Computed values

Ta2BP in P63/mmc by GGA-PBEsol => electrical resistivity at 300 K 18.1 micro-ohm cm
As2 Mg2 Na1 Rb1 in P4mm by TPSS (remark: doubtful) => hole effective mass mh* harmonically averaged over directions 0.627 m_0
ilmenite-type MgSnO3 by BLYP => cell volume per atom 12.3 Å3/atom
Al1 Pt1 Sr1 in P-62m by GGA-PBEsol => bulk modulus B 80 GPa
Ge7 S5 Se1 Te1 in R3m by DFT-LDA => formation energy from the elements -0.27 eV atom⁻¹
ordered Sn0.1Si0.4Ge0.5 in Imm2 by PET-MAD-S 1.6 (machine-learned potential) => θD from elastic constants 366.8 K
ordered PbGe0.4Si0.6 in R3m by GGA-PBEsol => formation energy from the elements 0.31 eV atom⁻¹
C1 Ge2 N1 Zr4 in P-3m1 by GGA-PBEsol => electrical resistivity at 300 K 23.8 micro-ohm cm
LT-TiPtGe by r²SCAN => lowest optical-branch frequency at the BZ center (negative for an imaginary mode) 196.9 cm-1, direction-averaged optical dielectric constant 17.45, long-wavelength index of refraction (isotropic average) 4.177, birefringence (ne − no) 0.000
Ta2NbAsP2 in Amm2, -2% uniaxial strain along [001] by TM => density of states within about 0.2 eV of the Fermi energy 0.148 states/eV per atom, energy difference ΔE with respect to the unstrained lattice 4.543 meV per atom, uniaxial stress (tension positive) -4.388 GPa
Ga2 S2 Te1 in I41md, +0.75% biaxial strain in the (110) plane by r2SCAN50 => calculated band gap 5.45 eV
Sc4InN5 in Immm by DFT-LDA => cell volume per atom 11.1 Å3/atom
Cr1 Mg1 O6 Te1 in P312 by mBEEF => density of states within about 0.2 eV of the Fermi energy 0.419 states/eV per atom, electron spin polarization in an energy window around EF 100 %, highest spin magnetic moment among all atomic sites 2.269 μ_B
Ba1 C2 Mg1 O6 in R-3 by DFT-LDA => calculated minimum direct band gap 4.180 eV
Ge1 Si4 Sn1 in Imm2, at 2 GPa by GGA-PBEsol => lowest optical-branch frequency at the BZ center (negative for an imaginary mode) 67.14 cm-1, direction-averaged lattice contribution to the thermal conductivity at 300 K 41.42 W/m·K, average lattice thermal conductivity of the isotopically pure crystal at 300 K 46.35 W/m·K
Sn2GeSi in R3m by HSE => formation energy from the elements 0.13 eV atom⁻¹